Computed values

Bi2Te3-type In2Te3 (at 0.5 GPa) was studied in DFT-r2SCAN, where its DOS within ~0.2 eV of EF equals 0.221 states/eV per atom.

Within DFT-PBEsol, Mg2Sn2HgTe5 (P1) (on the lattice of Cd2Sn2HgTe5) is found to have a DOS within ~0.2 eV of EF of 0.257 states/eV per atom.

Within HSE06+D3(BJ), Ti3S2Se2Te2 (#156) is found to have a DOS within ~0.2 eV of EF of 0.239 states/eV per atom.

Pt5Al (#123) was studied in DFT-r2SCAN, where its DOS within ~0.2 eV of EF equals 1.060 states/eV per atom, its Hill shear modulus equals 62.85 GPa, its Young's modulus (Voigt–Reuss–Hill average) equals 173.8 GPa, its elastic modulus C11 equals 378.5 GPa, its elastic modulus C12 equals 146.9 GPa and its elastic modulus C13 equals 215.5 GPa.

Within DFT-r2SCAN, Ta7Ir (#229) is found to have a DOS within ~0.2 eV of EF of 0.860 states/eV per atom, a Hill shear modulus of 51.90 GPa, a Young's modulus (Voigt–Reuss–Hill average) of 144.6 GPa, an elastic modulus C11 of 318.3 GPa, an elastic modulus C12 of 177.6 GPa and an elastic modulus C44 of 42.27 GPa.

Within DFT-HSE06, TaCo (#62) is found to have a DOS within ~0.2 eV of EF of 0.270 states/eV per atom, a Hill shear modulus of 113.0 GPa, a Young's modulus (Voigt–Reuss–Hill average) of 294.8 GPa, a νH of 0.304, a vL (polycrystal) of 5.308 km s⁻¹ and a transverse wave speed cT in a polycrystalline solid of 2.818 km s⁻¹.

Within optB86b-vdW, TiNi2Ga (P4/mmm) (+1.6% biaxial strain in the (001) plane) is found to have a DOS within ~0.2 eV of EF of 0.852 states/eV per atom and a mean Fermi velocity ⟨vF⟩ of 2.344 10⁵ m/s.

TaPt2S2Se4 (#156) (-1% uniaxial strain along [11-20]) was studied in r²SCAN+D3(BJ), where its DOS within ~0.2 eV of EF equals 0.256 states/eV per atom, its strain-induced change in total energy equals 0.826 meV/atom and its σ_uniaxial (tensile > 0) equals -1.243 GPa.